Simulation summary

Calculations on the (001) tetragonal γ-LiAlO<sub>2</sub> surface (film thickness 14.1 Å) with revTPSS (remark: doubtful: it includes the strain energy of another functional's geometry) yield a surface energy γ of 1.67 J m⁻².
With GGA-PBE, we obtain for the (10-10) PbSi<sub>5</sub>C<sub>6</sub> surface (#157) (film thickness 14.4 Å) a surface energy γ of 2.29 J m⁻².
With GGA-PBEsol, we obtain for the (11-20) surface of TiW2 (P-3m1) (4.4 Å film) a surface energy γ of 2.95 J m⁻².
Calculations on the (100) Ni<sub>3</sub>Cu surface (#139) (film thickness 7.1 Å) with MEAM (force field) yield a surface energy γ of 1.74 J m⁻².